Calculated properties

## As3GaIn5P3 (space group Cm), neutral vacancy on the In sublattice (V_{In}) (site 5 of 5), supercell size: 36 atoms, reference: pure elements
HSE results
remark: doubtful: it includes the strain energy of another functional's geometry
formation energy E_f: 4.75 eV

## Ti3Nb3Ge4 (space group C2), Ga substituting for Ge (site 2 of 3), 1 in 12
HSE results
density of states within about 0.4 eV of the Fermi energy: 0.315 states/eV per atom